1. H2O2-induced oxidation in water of the Ga–Sb linkage in a GaCl2(H2O)–SbH2 cluster representing GaSb, 3 further explicit waters, etchant at 1 mol/L, a second alternative to the lowest path found, multistep oxidation: LC-ωPBE-D3(BJ)/SMD//B3LYP-D4 (remark: this method missed its lab check; the vibrations don't confirm a saddle; the metal has fewer neighbors than in many solids, so may react far more easily than its film; the metal may hold too few waters; ωB97M-V's barriers on metals are below measured ones) Gibbs energy barrier at 25 °C (largest rise from the reactants or any minimum reached first) 135.0 kJ/mol